Within PBEsol, VWN2 (Imm2) is found to have a volume per atom of 9.3 A^3/atom.